Calculated properties

Calculations on the (001) NiCuF<sub>4</sub> surface (P2<sub>1</sub>/c) (F-terminated, with F and CuNi beneath) with r2SCAN+U yield an outward displacement of the outermost F atoms relative to the slab centre of -0.12 Å.
With r2SCAN+U+rVV10, we obtain for Sn<sub>2</sub>MnBr<sub>6</sub> (C2/m) a calculated band gap of 2.82 eV.
Calculations on an In antisite on the Sr site in In<sub>2</sub>SrSe<sub>4</sub> (Fddd) (16f site at (0.12, 0.37, 0.12), most favorable growth conditions for the defect) with r2SCAN+rVV10 with HSE06 band edges (remark: further charges may be stable) yield an E<sub>form</sub> at the VBM (q = +1) of 0.18 eV, an E<sub>form</sub> at the VBM (q = 0) of 1.09 eV and an E<sub>form</sub> at the VBM (q = -1) of 2.37 eV.
Calculations on a random solid solution of Ge(Se<sub>0.25</sub>S<sub>0.75</sub>)<sub>2</sub> (Fdd2) with r2SCAN+rVV10 yield a volume of 26.3 Å³/atom.
With r2SCAN with HSE06 band edges, we obtain for interstitial H in KZn4P3 (R-3m) (in the growth that favours it most) an E<sub>form</sub> at the VBM (q = +1) of 0.85 eV and an E<sub>form</sub> at the VBM (q = -1) of 2.35 eV.
With r²SCAN, we obtain for the (110) CdAg<sub>2</sub>SiTeS<sub>3</sub> surface (Cm) (terminated by half a plane of Te, with Ag beneath and, on the other side, terminated by half a plane of Te, with Cd beneath) an avg. surface energy γ<sub>s</sub> of 0.42 J m⁻², an occupied surface-state level above the bulk VBM of 0.30 eV and an azimuthally averaged mean surface stress (tensile > 0) of 0.0 N/m.
With r²SCAN, we obtain for the (10-10) surface of LaSeF (P63/mmc) (ending in F (out of LaF) over La (out of LaF) and 2 Se, from the bulk band edges) an EA of 3.11 eV.
Calculations on the (101) HP3-SiS<sub>2</sub> surface (terminated by half a plane of S, with S and Si beneath) with r²SCAN yield an occupied surface-state level above the bulk VBM of 1.62 eV, an energy of the lowest unoccupied surface state below the CBM of 0.81 eV and a mean tensile surface stress (τ<sub>11</sub> + τ<sub>22</sub>)/2 of 0.0 N/m.
Calculations on Al replacing Si in α-quartz SiO<sub>2</sub> (growth conditions most conducive to defect formation) with r2SCAN with HSE06 band edges (remark: further charges may be stable) yield an energy of defect formation with the Fermi level at the gap centre of 0.38 eV.
Calculations on Ho on Ag's site in Ag2BeGeSe4 (I-4) (site 2c at 0 0.5 0.25, in the growth that favours it most) with r2SCAN with HSE06 band edges (remark: further charges may be stable) yield an E<sub>form</sub> at the VBM (q = +2) of 0.41 eV, an E<sub>form</sub> at the VBM (q = +1) of 1.45 eV and an E<sub>form</sub> at the VBM (q = 0) of 2.58 eV.
With r²SCAN, we obtain for the (100) surface of CaNiIn2 (Cmcm) (ending in CaNiIn2 over CaNiIn2) an outward displacement of the outermost Ca atoms relative to the slab centre of -0.08 Å, an outward displacement of the outermost Ni atoms relative to the slab centre of -0.20 Å and an outward displacement of the outermost In atoms relative to the slab centre of 0.02 Å.
Calculations on the (10-11) AlFe<sub>3</sub>Ge surface (R-3m) (FeAl-terminated, with Ge beneath) with r²SCAN yield an E<sub>surf</sub> of 1.80 J m⁻².
Calculations on a random solid solution of Fe<sub>0.5</sub>Rh<sub>0.5</sub>Ga<sub>3</sub> (P4<sub>2</sub>/mnm) with r²SCAN yield a volume of 16.5 Å³/atom.
Calculations on the (120) Cu<sub>2</sub>O surface (P2<sub>1</sub>/m) (terminated by half a plane of Cu, with O beneath) with r²SCAN yield an avg. surface energy γ<sub>s</sub> of 0.62 J m⁻² and an azimuthally averaged mean surface stress (tensile > 0) of 0.1 N/m.
Calculations on interstitial H in Sn(IO3)4 (P-1) (in equilibrium with the phases into which the crystal would decompose) with r2SCAN+rVV10 with HSE06 band edges (remark: further charges may be stable) yield an E<sub>form</sub> at the VBM (q = +1) of -1.10 eV, an E<sub>form</sub> at the VBM (q = 0) of 1.71 eV and an E<sub>form</sub> at the VBM (q = -1) of 4.45 eV.
With r²SCAN, we obtain for the (001) ThCr2Si2-type Co<sub>2</sub>LaP<sub>2</sub> surface (I4/mmm) (La-terminated, with P beneath) a WF of 3.03 eV.